Simulation summary

| crystal | space group | system | method | remark | result |
|---|---|---|---|---|---|
| zinc oxide (ZnO) | - | N$_\text{O}$-Vac$_\text{O}$ complex, charge 0, spin 1/2, about Cs symmetry, nucleus: Zn with 3 O at 1.93 to 1.98 Å, 3.37 Å from the atom with the most spin | r²SCAN on HSE06 geometries | this charge is never the stable one | quadrupole coupling eQVzz/h of ⁶⁷Zn 40.0 MHz; net spin on the atom (in its Voronoi cell) 0.121 electrons |
| InGaZnO4 | P2/m | Zn on Ga's site next to Zn on Ga's site, Ga and Zn ordered in rows, charge -1, spin 1/2, about Cs symmetry, nucleus: Zn with 4 O at 1.96 to 2.04 Å, part of the defect, 2.04 Å from the atom with the most spin, mean of 2 alike | HSE06 | - | quadrupole coupling eQVzz/h of ⁶⁷Zn 13.5 MHz; field-gradient asymmetry η 0.52; net spin on the atom (in its Voronoi cell) -0.003 electrons; net s spin on the atom (in its PAW sphere) -0.003 electrons; net p spin on the atom (in its PAW sphere) -0.005 electrons; net d spin on the atom (in its PAW sphere) 0.005 electrons |